Computed values

compound	symmetry	theory	cell volume per atom [A^3/atom]
Cu8Ni4Fe3AlS16	P-4, #81	r²SCAN	17.5
TlTe2	Pnnm, #58	r²SCAN+rVV10	32.9